First-principles data

- α-quartz SiO2, N_O-P_Si pair, charge +1, spin 1/2, about C1 symmetry, nucleus: N with 1 P at 1.62 Å and 1 Si at 1.75 Å, part of the defect and with the most spin: r2SCAN on HSE06 geometries (remark: in a test radical the isotropic part was over 25% off the all-electron value) isotropic ¹⁴N hyperfine coupling a 50.4 MHz, axial ¹⁴N hyperfine coupling b (A∥ = a + 2b) 39.4 MHz
- BN (#216), Ta_i, in the growth that favours it most, with chemical potentials relative to the elements of -0.92 eV for Ta: r2SCAN with HSE06 band edges (remark: a lower state may be missing; not checked against measurements) formation energy with Fermi level at valence band top (charge -2) 32.70 eV
- gaseous ScEtCl2⁻, doublet, rearranged, anion of: dichloro(ethyl)scandium: ωB97X-D3(BJ) shortest Sc-C distance 2.257 Å, shortest Sc-Cl distance 2.416 Å
- free pair of neutral hydrogen and cesium atoms, lowest electronic state found, classical scattering by the repulsive part of the potential, by centre-of-mass energy: scalar-relativistic ωB97M-V (remark: not checked against measurements) momentum-transfer cross section (at 100 eV) 1.40 Å², momentum-transfer cross section (at 300 eV) 0.620 Å², momentum-transfer cross section (at 1000 eV) 0.221 Å², momentum-transfer cross section (at 3000 eV) 0.0715 Å²
- Ir(111), with a quarter layer of O in fcc hollows (2×2), O atom (bonded to N) of intact adsorbed N2O, coverage 0.98 per nm²: r2SCAN+rVV10 (remark: at best metastable, as a reacted form is lower) bond length O-N 1.18 Å, height above the adsorbate-free surface's top heavy atom 3.1 Å
- Ge, C_Ge-H_i pair, net spin 1 μB at charge 0 and 0 μB at charge -1, in a metastable form at charge -1: r2SCAN meta-GGA (remark: such values missed their lab check) emission width at 0 K (hole capture at charge -1) 0.13 eV
- C substituting for Si close to the interface between SiO2 and 4H-SiC(1-100), 2.8 Å into the 4H-SiC from interface 1, at a site bonded to 4 C: HSE06 hybrid DFT (remark: one site in one model; one charge is only metastable; not converged with the cell's size; this method missed its lab check) transition level above valence band of 4H-SiC (0/-2) 3.42 eV, transition level below conduction band of 4H-SiC (0/-2) -0.29 eV, transition level above valence band of amorphous SiO2 (0/-2) 5.58 eV, transition level below conduction band of amorphous SiO2 (0/-2) 1.90 eV, transition level above valence band of 4H-SiC (-1/-2) 3.36 eV, transition level below conduction band of 4H-SiC (-1/-2) -0.22 eV
- Si-centred dangling bond with O₂Si back-bonds near the interface of SiO2 on Si(001), model #2, 0.9 Å into the amorphous SiO2 from interface 1, total charge 0, reaction: Si-H + HF → Si-F + H2: HISS (remark: one path at one site in one model; not checked against measurements) reverse barrier 2.79 eV
- gas-phase DEA reaction HfCl2(NH2) + e⁻ → HfCl(NH2) + Cl⁻: r2SCAN-D4//ωB97X-D3(BJ) (remark: not checked against measurements; the spin-orbit correction may lower a closed shell slightly too much) thermochemical threshold energy at 0 K 1.93 eV
- amorphous Ga-Zn-O with Ga:Zn = 1:2, O atom (bonded to 1 Ga and 2 Zn; 3.10 Å from the defect) at an O vacancy holding one H (charge +1; as H on metal; the missing O was bonded to 2 Ga and 1 Zn; nearest metals Ga at 1.8 Å, Zn at 1.9 Å, Zn at 2.5 Å, Ga at 3.2 Å and Zn at 3.6 Å): HSE06 on r2SCAN geometries (remark: such values missed their lab check; a learned potential made the glass; includes a lasting rearrangement of the glass) quadrupole coupling C_Q of ¹⁷O 5.70 MHz
- shorted capacitor of wurtzite Al0.67Sc0.33N (0001) on Pt(111) and under Al(111), 8 cation planes thick, ordered alloy with zigzag chains of the rarer cation, fcc Pt and fcc Al strained to fit the film, abrupt single-domain model, polarized away from the top interface: PBEsol with a finer k-mesh on r2SCAN+rVV10 geometries (remark: the same calculation in HSE06 missed its lab check; an electrode reconstructed) electron barrier (interface that the polarization points away from) 0.85 eV, electron barrier (interface that the polarization points toward) 1.93 eV, hole barrier (interface that the polarization points away from) 2.13 eV, hole barrier (interface that the polarization points toward) 1.05 eV
- V_O in a-InGaZnO4, mean over sites, Fermi level at the conduction band minimum, against ½O2: HSE06 hybrid DFT (remark: a learned potential made the glass; not checked against measurements) formation energy (charge +2) 3.26 eV
- gaseous Ta(NtBu)(NH2)2⁺, cation of: diamido(tert-butylimido)tantalum: ωB97M-V//ωB97X-D3(BJ) ground-state spin multiplicity 1
- reaction PhEt* → cyclo[C(CHCH3)CHCHCHCHCH]* + H* on Ru(10-11), PhEt: ethylbenzene: harmonic transition-state theory on r2SCAN+rVV10//rev-vdW-DF2 (remark: the same calculation in rev-vdW-DF2 missed its lab check on barriers) log10 of the forward rate constant in s⁻¹ (200 °C) 12.9, log10 of the forward rate constant in s⁻¹ (300 °C) 13.0, log10 of the forward rate constant in s⁻¹ (400 °C) 13.0, log10 of the backward rate constant in s⁻¹ (300 °C, per site at unit coverages) 6.2, log10 of the reaction probability per collision from the gas (300 °C) 0.0
- HfO2 (amorphous, bare surface), reaction [C2H6N]* + MoCl5 → Cl* + [C2H6N]MoCl4* at a full inhibitor layer of (dimethylamino)trimethylsilane (bound by SiMe3(NMe2) → SiC3H9* + C2H6N*; 0.8 per nm²), 1.19 nm² cell, gas at 10 Pa: transition-state theory on HSE06-D3(BJ)//r2SCAN+rVV10 (remark: not checked against measurements; from a constrained structure, not a true saddle; one patch of a glass that a learned potential made; the true top may be higher; with estimated vibrations) log10 of the net rate per site in s⁻¹, ignoring competing reactions (250 °C) -7.7, log10 of the net rate per site in s⁻¹, ignoring competing reactions (400 °C) -3.1, log10 of the net rate per site in s⁻¹, ignoring competing reactions (550 °C) -0.4
- Si, Ge_Si-Va_Si pair, charge +1, spin 1/2, about Cs symmetry, nucleus: Si with 4 Si at 2.36 Å, 5.92 Å from the atom with the most spin, mean of 2 alike: HSE06 hybrid DFT (remark: sensitive to the k-mesh) net spin on the atom (in its Voronoi cell) 0.015 electrons, net s spin on the atom (in its PAW sphere) 0.001 electrons, net p spin on the atom (in its PAW sphere) 0.005 electrons